DFT results

Compound & Space group & System & Functional & Remark & Substitution energy [eV] \\
\hline
rhombohedral TaNb$_2$WS$_8$ & R3m & Se$_{\mathrm{S}}$ center (site 5 of 8), sublattice concentration 1/24 & optB88-vdW & doubtful: it includes the strain energy of another functional's geometry & 0.91 \\